crystal  space group  theory  result
tetragonal Co4ZrAs2  P42/mnm  r2SCAN  minimum Co–As interatomic distance 2.34 Å; minimum Zr–As interatomic distance 2.84 Å
orthorhombic Bi2K8Te  Immm  r2SCAN+rVV10  minimum K–Te interatomic distance 3.49 Å; K–K nearest-neighbor distance 3.55 Å; minimum K–Bi interatomic distance 3.61 Å
orthorhombic GaAu3La4  Pmm2  r2SCAN  minimum Au–Ga interatomic distance 3.02 Å; Au–Au nearest-neighbor distance 3.08 Å; minimum La–Au interatomic distance 3.17 Å; minimum La–Ga interatomic distance 3.19 Å
orthorhombic In2CoY6  Imm2  r2SCAN  minimum Y–Co interatomic distance 2.65 Å; minimum Y–In interatomic distance 3.20 Å
monoclinic Ba2SiO4  P21/m  r2SCAN  minimum Si–O interatomic distance 1.64 Å; minimum Ba–O interatomic distance 2.67 Å
tetragonal Zn4Pt3PdLa2  P-4m2  r2SCAN  minimum Pt–Zn interatomic distance 2.51 Å; minimum Pd–Zn interatomic distance 2.52 Å; minimum La–Pt interatomic distance 3.24 Å
hexagonal Zn3Ag2La  P6/mmm  r2SCAN  minimum Ag–Zn interatomic distance 2.73 Å; Zn–Zn nearest-neighbor distance 2.73 Å; minimum La–Ag interatomic distance 3.15 Å
monoclinic Au2NiTlO6  C2/c  r2SCAN+U  minimum Ni–O interatomic distance 1.90 Å; minimum Au–O interatomic distance 1.96 Å; minimum Tl–O interatomic distance 2.25 Å
triclinic C11H18EuI2N4O3  P-1  r2SCAN+rVV10  minimum H–O interatomic distance 0.98 Å; minimum H–C interatomic distance 1.08 Å; minimum N–C interatomic distance 1.33 Å; minimum H–I interatomic distance 2.43 Å; minimum Eu–O interatomic distance 2.47 Å
LiEuAs2O7  P1  r2SCAN  minimum As–O interatomic distance 1.65 Å; minimum Li–O interatomic distance 2.07 Å; minimum Eu–O interatomic distance 2.22 Å
triclinic CaAsO3  P-1  r2SCAN  minimum As–O interatomic distance 1.67 Å; minimum Ca–O interatomic distance 2.27 Å
orthorhombic PuCdTlTe3  Cmcm  r2SCAN+rVV10  minimum Cd–Te interatomic distance 2.80 Å; minimum Pu–Te interatomic distance 3.15 Å; minimum Tl–Te interatomic distance 3.50 Å
orthorhombic Al6Co5Fe  Cmmm  r2SCAN  minimum Fe–Al interatomic distance 2.43 Å; minimum Co–Al interatomic distance 2.44 Å
LiIrAg2H6  P-3m1  r2SCAN  minimum Ir–H interatomic distance 1.68 Å; minimum Ag–H interatomic distance 1.94 Å; minimum Li–H interatomic distance 1.99 Å
tetragonal Mg4CaSi2  P42/mnm  r2SCAN  minimum Mg–Si interatomic distance 2.74 Å; minimum Ca–Si interatomic distance 3.26 Å
tetragonal Ni2Tl2KF7  I4/mmm  r2SCAN+U  minimum Ni–F interatomic distance 1.98 Å; minimum K–F interatomic distance 2.83 Å; minimum Tl–F interatomic distance 2.85 Å
orthorhombic ScYGe2  Pmc21  r2SCAN  Ge–Ge nearest-neighbor distance 2.61 Å; minimum Y–Ge interatomic distance 2.85 Å; minimum Sc–Ge interatomic distance 2.88 Å
rhombohedral PuCa2SrO6  R3  r2SCAN  minimum Pu–O interatomic distance 2.06 Å; minimum Ca–O interatomic distance 2.29 Å; minimum Sr–O interatomic distance 2.42 Å
monoclinic Ga7Au4Y3  C2/m  r2SCAN  minimum Au–Ga interatomic distance 2.53 Å; minimum Y–Ga interatomic distance 3.06 Å; minimum Y–Au interatomic distance 3.16 Å
monoclinic CdEuSrO2Cl2  Cm  r2SCAN  minimum Cd–O interatomic distance 2.03 Å; minimum Eu–O interatomic distance 2.36 Å; minimum Sr–O interatomic distance 2.39 Å; minimum Cd–Cl interatomic distance 3.02 Å
KAgHfF6  P312  r2SCAN  minimum Hf–F interatomic distance 2.01 Å; minimum Ag–F interatomic distance 2.46 Å; minimum K–F interatomic distance 2.68 Å
tetragonal CdNa2GeS4  I-4  r2SCAN+rVV10  minimum Ge–S interatomic distance 2.22 Å; minimum Cd–S interatomic distance 2.52 Å; minimum Na–S interatomic distance 2.68 Å
tetragonal CoAgNaBr4  I-4  r2SCAN+U+rVV10  minimum Co–Br interatomic distance 2.44 Å; minimum Ag–Br interatomic distance 2.69 Å; minimum Na–Br interatomic distance 2.83 Å
orthorhombic CaNiMoO9P2  Pnma  r2SCAN+U  minimum P–O interatomic distance 1.52 Å; minimum Mo–O interatomic distance 1.84 Å; minimum Ni–O interatomic distance 2.05 Å; minimum Ca–O interatomic distance 2.34 Å